Calculated properties

Ni5PdPt6 [#65] by r2SCAN meta-GGA => magnetisation μ_0M 0.51 T, Fermi-level spin polarization -57 %
O12Sr4Ta3V [#229] by r²SCAN+U => magnetisation μ_0M 0.090 T, Fermi-level spin polarization -100 %